With r²SCAN+rVV10, we obtain for Ca2LaTl (I-4, No. 82) a ρ of 4.94 g/cm3 and a cohesive energy of 3.07 eV/atom. Calculations on CsAlGe3O8 (P-1, No. 2) with r²SCAN+rVV10 yield a ρ of 5.32 g/cm3, a ΔE vs. competing phases of 13 meV atom⁻¹ and a cohesive energy of 5.26 eV/atom.